r²SCAN gives YThIr$_2$ in Amm2, #38 a shear modulus of 37 GPa and a Young's modulus of 102 GPa.
r2SCAN+rVV10 predicts that the (131) surface of SmGaSb2 in C2221 has a surface energy of 0.84 J/m².
r2SCAN+U predicts that SnMo$_7$(P$_2$O$_7$)$_8$ in P$\bar{1}$, #2 has a volume of 13.0 Å³ per atom.
RPA, on RPBE's structures gives BaSnSb$_2$ (101) in I4/mcm, #140 an adsorption energy of OH in the RPA of -0.54 eV.